Simulation summary

face-centered cubic Au, (0 0 1) surface, 16.3-Å-thick slab by EAM (force field) → surface formation energy 0.92 J m⁻²; vs expt.: Au (Fm-3m): mean surface energy = 1.41 J/m² (near melting point)
rhombohedral Ag2Cu2Al (R3m), (11-20) surface, 5.6-Å-thick slab by PBE (remark: doubtful: it includes the strain energy of another functional's geometry) → surface formation energy 0.98 J m⁻²
half-Heusler TiNiSi, (1 1 0) surface, 3.9-Å-thick slab by PBE → surface formation energy 2.19 J m⁻²
CuAl2-type Ta2Ni, (1 0 1) surface, 7.7-Å-thick slab by EAM (force field) → surface formation energy 2.28 J m⁻²
RuCoSi2 (P21), (001) surface, 4.6 Å film by PET-OMat-S (machine-learned potential) → surface formation energy 1.94 J m⁻²
cubic Mg3Lu (Pm-3m), (1 1 1) surface, 7.8-Å-thick slab by LDA → surface formation energy 0.98 J m⁻²
Heusler TiFe2Sn, (1 1 0) surface, 6.3-Å-thick slab by LDA (remark: doubtful: it includes the strain energy of another functional's geometry) → surface formation energy 2.46 J m⁻²
NiCu2 (Immm), (010) surface, 14.1 Å film by r²SCAN → surface formation energy 2.10 J m⁻²
CuPt-ordered In0.5Ga0.5Sb (R3m), (11-20) surface, 6.7-Å-thick slab by SevenNet-l3i5 (machine-learned potential) → surface formation energy 0.31 J m⁻²
orthorhombic ordered GaP0.8Sb0.2 (Imm2), (1 0 0) surface, 4.0-Å-thick slab by PBE → surface formation energy 0.48 J m⁻²
hexagonal Li3Sb (P63/mmc), (11-20) surface, 11.4-Å-thick slab by LDA → surface formation energy 0.67 J m⁻²
orthorhombic ThWB4 (Cmmm), (0 1 0) surface, 4.8-Å-thick slab by r²SCAN → surface formation energy 2.53 J m⁻²
cubic PdSe2, (0 1 0) surface, 9.4-Å-thick slab by MACE-MPA-0 (machine-learned potential) → surface formation energy 0.19 J m⁻²
tetragonal IrPd (P4/mmm), (1 1 0) surface, 3.9-Å-thick slab by PBE → surface formation energy 2.04 J m⁻²
LiAg3 (I4/mmm), (100) surface, 3.9 Å film by PBE+D4 (remark: doubtful: it includes the strain energy of another functional's geometry) → surface formation energy 1.22 J m⁻²
TiTaCN (R3m), (11-20) surface, 9.2 Å film by BLYP (remark: doubtful: it includes the strain energy of another functional's geometry) → surface formation energy 2.47 J m⁻²
orthorhombic ZrPtGe2 (Pmn21), (1 0 0) surface, 4.1-Å-thick slab by PBE → surface formation energy 1.06 J m⁻²
tetragonal LaCu2Ge2 (I4/mmm), (1 0 0) surface, 4.2-Å-thick slab by rev-vdW-DF2 (remark: doubtful: it includes the strain energy of another functional's geometry) → surface formation energy 1.37 J m⁻²
cubic LiZn (Pm-3m), (1 1 0) surface, 10.7-Å-thick slab by PBE+D3(BJ) (remark: doubtful: it includes the strain energy of another functional's geometry) → surface formation energy 1.11 J m⁻²
monoclinic Ba2SrSi6 (C2/m), (0 1 0) surface, 4.0-Å-thick slab by MACE-MPA-0 (machine-learned potential) → surface formation energy 0.60 J m⁻²
bct Sn (I4/mmm), (1 1 0) surface, 10.3-Å-thick slab by MACE-MPA-0 (machine-learned potential) (remark: doubtful) → surface formation energy 0.33 J m⁻²; vs expt.: Sn (I41/amd): mean surface energy = 0.685 J/m² (at the melting point)
trigonal ordered Mg0.5Hg0.5Se0.5Te0.5 (P3m1), (11-20) surface, 4.4-Å-thick slab by revTPSS (remark: doubtful: it includes the strain energy of another functional's geometry) → surface formation energy 0.17 J m⁻²
In2S3 (R-3c), (10-11) surface, 5.5 Å film by PBE+D3 (remark: doubtful: it includes the strain energy of another functional's geometry) → surface formation energy 0.47 J m⁻²
tetragonal LaC2, (0 0 1) surface, 13.1-Å-thick slab by r²SCAN → surface formation energy 0.89 J m⁻²